Simulation summary

crystal & space group & method & remark & ρ$_{a}$(373 K), phonon-limited [μΩ·cm] & electron-phonon resistivity at 373 K along [001] [μΩ·cm] & ρ$_{ph}$,avg at 373 K (average over directions) [μΩ·cm] \\
\hline
Al$_{2}$Mg & I4$_{1}$/amd & PBEsol + Boltzmann transport & the same calculation in r2SCAN missed its lab check & 7.08 & 8.12 & 7.40 \\